First-principles data

Y3P2S (P-3m1) by DFT-r2SCAN => interband contribution to ε<sub>2</sub> at 3 eV 7.1, interband contribution to ε<sub>2</sub> at 5 eV 8.2
YRhP (P213) by DFT-r2SCAN => interband contribution to ε<sub>2</sub> at 3 eV 11, interband contribution to ε<sub>2</sub> at 5 eV 7.4